Computed values

A15 Nb3Ir by optB88-vdW (remark: doubtful: the average over energy may be far from the value at the Fermi level itself, and can even change the other way) -> density of states within about 0.4 eV of the Fermi energy 0.797 states/eV per atom
PuOI (space group P4/nmm, no. 129) by r2SCAN meta-GGA (remark: doubtful) -> density of states within about 0.4 eV of the Fermi energy 0.917 states/eV per atom, DOS spin polarization near EF 100 %
lanthanum copper antimonide LaCu2Sb2 (space group Cmme, no. 67), substitutional Bi impurity at the Sb site (4-fold site), substitution level 1/12 by BEEF-vdW -> density of states within about 0.4 eV of the Fermi energy 0.335 states/eV per atom
Ni-Ag-Cu-Sn compound Ni3AgCu2Sn2 (space group P-4m2, no. 115), neutral Cu-on-Sn antisite defect, supercell size: 32 atoms by v2-sregTM -> density of states within about 0.4 eV of the Fermi energy 0.505 states/eV per atom
TiCu3O4 (space group Cm) by HSE06 hybrid DFT -> density of states within about 0.4 eV of the Fermi energy 0.291 states/eV per atom
Nb3V2CN4 (space group P3m1), Ta substituting for Nb (site 1 of 3), 1 in 12 by HSE12 -> density of states within about 0.4 eV of the Fermi energy 0.238 states/eV per atom
ordered PtSe1.5Te0.5 (space group P2/m, no. 10), neutral Te-site vacancy, supercell size: 24 atoms by HSE06 hybrid DFT -> density of states within about 0.4 eV of the Fermi energy 0.239 states/eV per atom
hcp Al, substitutional Ge dopant, doped with 3.12% germanium by HSE06 hybrid DFT -> density of states within about 0.4 eV of the Fermi energy 0.363 states/eV per atom
B1 InAs, substitutional Ge impurity at the In site, substitution level 1/16 by HSE03 -> density of states within about 0.4 eV of the Fermi energy 0.504 states/eV per atom
platinum palladium telluride PtPd3Te8 (space group C2/m, no. 12), neutral Pt-on-Pd antisite defect (site 1 of 2), supercell size: 36 atoms by r2SCAN meta-GGA -> density of states within about 0.4 eV of the Fermi energy 0.420 states/eV per atom
IrNiCu5 (space group Cm) by vdW-DF-C09 -> density of states within about 0.4 eV of the Fermi energy 0.699 states/eV per atom
ordered CaZn2In0.5Ga1.5 (space group C222, no. 21) by r2SCAN meta-GGA -> density of states within about 0.4 eV of the Fermi energy 0.314 states/eV per atom
Zr2Si (space group I4/mcm), V substituting for Zr, 1 in 16 by r2SCAN meta-GGA -> density of states within about 0.4 eV of the Fermi energy 0.519 states/eV per atom
Fe-Ni compound Fe7Ni2 (space group P-3m1, no. 164) by r2SCAN meta-GGA -> density of states within about 0.4 eV of the Fermi energy 0.718 states/eV per atom, DOS spin polarization near EF -62.82 %, largest local magnetic moment (spin contribution) 2.908 Bohr magnetons
Sr-Mg-Ag compound Sr3MgAg8 (space group Cm, no. 8), neutral Ag-site vacancy (site 2 of 4), supercell size: 36 atoms by r²SCAN+D3(BJ) -> density of states within about 0.4 eV of the Fermi energy 0.467 states/eV per atom
TaWSe3Te (space group P3m1, no. 156) by rVV10 -> density of states within about 0.4 eV of the Fermi energy 0.450 states/eV per atom
Sr2AuGa4Ge3 (space group P-4m2) by HSE06 hybrid DFT -> density of states within about 0.4 eV of the Fermi energy 0.266 states/eV per atom
AlB2-type YB2 (space group P6/mmm) by r²SCAN-L -> density of states within about 0.4 eV of the Fermi energy 0.305 states/eV per atom
DyCo2Si2 (space group I4/mmm) by MVS -> density of states within about 0.4 eV of the Fermi energy 0.754 states/eV per atom, DOS spin polarization near EF -14.53 %, largest local magnetic moment (spin contribution) 5.053 Bohr magnetons
Mg2Ga (space group P31c), Ge substituting for Ga (9-fold site), 1 in 18 by DFT-LDA (remark: doubtful: the cells may differ in a second way, such as a distortion that only some of them made, so their differences needn't come from the stated change) -> density of states within about 0.4 eV of the Fermi energy 0.333 states/eV per atom
anti-ThCr2Si2-type La2BiO2 by r²SCAN+rVV10+SOC -> density of states within about 0.4 eV of the Fermi energy 0.182 states/eV per atom
Sn6AsTe3S2 (space group C2/m, no. 12) by DFT (PBEsol) -> density of states within about 0.4 eV of the Fermi energy 0.325 states/eV per atom, shear modulus (VRH average) 24.29 GPa, Young's modulus (Voigt–Reuss–Hill average) 63.50 GPa, Poisson's ratio νH in the Hill approximation 0.307, longitudinal sound velocity vl (polycrystalline) 3.714 km/s, transverse elastic wave velocity in the polycrystal 1.959 km/s
La-Pt-Ag compound LaPt4Ag (space group F-43m, no. 216), substitutional Cu impurity at the Pt site, substitution level 1/16 by HSE06 hybrid DFT -> density of states within about 0.4 eV of the Fermi energy 0.480 states/eV per atom
La-Ga compound LaGa2 (space group P6/mmm, no. 191) by r2SCAN meta-GGA -> density of states within about 0.4 eV of the Fermi energy 0.495 states/eV per atom, shear modulus (VRH average) 57.96 GPa, Young's modulus (Voigt–Reuss–Hill average) 137.5 GPa, elastic constant C11 166.7 GPa, elastic constant C12 39.26 GPa, elastic constant C13 34.56 GPa
plutonium osmium boride PuOsB4 (space group Cmmm, no. 65), neutral Pu-site vacancy, supercell size: 24 atoms by r2SCAN meta-GGA (remark: not the ground state) -> density of states within about 0.4 eV of the Fermi energy 0.352 states/eV per atom, DOS spin polarization near EF 52.04 %, total magnetization of the cell 13.31 Bohr magnetons, largest local magnetic moment (spin contribution) 4.544 Bohr magnetons
Ru-Zn-Al compound Ru2ZnAl3 (space group P4/mmm, no. 123) by AM05 -> density of states within about 0.4 eV of the Fermi energy 0.306 states/eV per atom
Sc2NS (space group P63/mmc, no. 194) by AM05 -> density of states within about 0.4 eV of the Fermi energy 0.360 states/eV per atom
ScRuPtSn (space group I-4m2), Ge substituting for Sn, 1 in 8 by TPSS -> density of states within about 0.4 eV of the Fermi energy 0.291 states/eV per atom
1T-TiSe2 by HSE06 hybrid DFT -> density of states within about 0.4 eV of the Fermi energy 0.157 states/eV per atom
Mo-Rh-Co compound Mo2RhCo5 (space group Amm2, no. 38), substitutional Ta impurity at the Mo site (site 1 of 2), substitution level 1/8 by DFT (PBEsol) (remark: doubtful: the average over energy may be far from the value at the Fermi level itself, and can even change the other way) -> density of states within about 0.4 eV of the Fermi energy 0.880 states/eV per atom, DOS spin polarization near EF -1.93 %
fluorite UO2 by SCAN+rVV10 (remark: doubtful) -> density of states within about 0.4 eV of the Fermi energy 1.382 states/eV per atom, DOS spin polarization near EF 97.76 %
Au-Ga-Sn-Pb compound Au5Ga2SnPb (space group Cm, no. 8) by DFT (PBEsol) -> density of states within about 0.4 eV of the Fermi energy 0.341 states/eV per atom, ω_max(Γ) of the simulation cell 187.3 cm-1, energy relative to the composition-weighted average of Au5Ga2Sn2 and Au5Ga2Pb2 in their P-1 forms 2.091 meV/atom